{"compound": "trigonal C3CrMoTa", "space_group": "P3m1", "system": "under biaxial strain of +2% in the (0001) plane, other dimensions fixed", "method": "r²SCAN", "density of states within about 0.2 eV of the Fermi level [states/eV per atom]": 0.464, "spin polarisation near the Fermi level [%]": 17.61, "largest spin moment on one atom [μB]": 2.138}
{"compound": "monoclinic ordered CGe1.5Si1.5", "space_group": "Cm", "method": "GGA-PBEsol", "mean distance from the C site to its 4 nearest neighbours [Å]": 1.908}
{"compound": "trigonal ordered HfS1.5Se0.5", "space_group": "P3m1", "method": "PBE+D3(BJ)", "hole mass (harmonic mean over directions) [m_e]": 0.295, "shear modulus (Hill average) [GPa]": 27.65, "Young's modulus (Hill average) [GPa]": 66.88, "elastic constant C11 [GPa]": 137.1, "elastic constant C12 [GPa]": 25.49}
{"compound": "trigonal PtSe2Te2Ti", "space_group": "P-3m1", "method": "HSE", "largest spin moment on one atom [μB]": 0.194}
{"compound": "Mg4CdSnO6", "space_group": "P-3m1", "method": "GGA-PBEsol", "mean electron effective mass [electron masses]": 0.78}
{"compound": "hexagonal CaCo2Li9", "space_group": "P6/mmm", "method": "LAK", "density of states within about 0.4 eV of the Fermi level [states/eV per atom]": 0.464, "spin polarisation near the Fermi level [%]": -30.96, "largest spin moment on one atom [μB]": 1.941}
{"compound": "CrMoO6", "space_group": "P4/mmm", "system": "at 2.5 GPa", "method": "PET-OMAD-S (machine-learned potential)", "volume [Å³ per atom]": 12.5}
{"compound": "hexagonal CuNi", "space_group": "P-6m2", "method": "GGA-PBE", "net magnetic moment [μB per atom]": 0.09}
{"compound": "NbVP2", "space_group": "Imm2", "method": "rVV10", "remark": "doubtful", "density of states within about 0.2 eV of the Fermi level [states/eV per atom]": 0.257}
{"compound": "zincblende SZn", "method": "PET-OMAD-S (machine-learned potential)", "energy relative to the R3m (form 1) structure [meV/atom]": -0.64}
{"compound": "rhombohedral CIn2O", "space_group": "R-3m", "system": "ε_[0001] = -0.8%, uniaxial", "method": "GGA-PBE", "lattice constant a [Å]": 3.434, "lattice constant c [Å]": 16.40, "density [g/cm³]": 7.666, "mean distance to the nearest neighbour [Å]": 2.379, "shortest distance from O to its first shell of neighbours [Å]": 2.471, "longest distance from O to its first shell of neighbours [Å]": 2.471}
{"compound": "tetragonal Bi2FeO6Ru", "space_group": "P4/mmm", "method": "GGA-PBEsol", "calculated band gap [eV]": 0.00}